Computed values

BaSrSn2N4 [I-4], uniaxial strain ∥ [110]: -1% by DSH+SOC → calculated minimum vertical band gap 2.707 eV
Zn2HgGe3As6 [C2] by GGA-PBEsol → electronic DOS in a window of about ±0.4 eV centered on the Fermi energy 0.144 states/eV per atom, Hill-averaged shear modulus GH 30.33 GPa, Hill Young's modulus EH 78.75 GPa, VRH Poisson's ratio 0.298, polycrystalline P-wave velocity 4.218 km/s, transverse elastic wave velocity in the polycrystal 2.261 km/s
Cd2Si2PSb3 [C2] by r²SCAN → volume per atom 28 Å^3/atom
Sr3Fe2PbO9 [P-3m1] by HSE → magnetic moment 0.5 μB per atom
ZnSiSe3 [R-3] by TASK → electron effective mass 0.50 m₀
cesium hexafluoroniobate [R-3m] by PET-MAD-S 1.6 (machine-learned potential) → formation energy -3.4 eV per atom
NbMoSi4 [C2/m], P = 3 GPa by r²SCAN → longest Nb–neighbour distance in the first coordination sphere 2.660 Å, volumetric strain -1.472 %
MgFeNi2C [P4/mmm], uniaxial strain ∥ [100]: -0.5% by GGA-PBEsol → magnetic moment 0.0 μB per atom